r2SCAN predicts that Si: the Si(001) surface with 3 Cl, 1 P and 1 Si added, structure ba2dfd has an energy from the start of -2.26 eV. r2SCAN gives m-HfO2 with 1 F and 2 H atoms added (q = +1, structure 424458) an energy from the start of -0.89 eV.